Au at the Σ9 symmetric tilt grain boundary with [1-10] tilt axis and (221) habit plane in fcc Cu, substitutional at a Cu site 1.6 Å from the GB plane, one solute per 0.77 nm² by r²SCAN (remark: this method missed its lab check) -> segregation energy from substitutional solution in bulk copper (negative when the solute is bound) -0.23 eV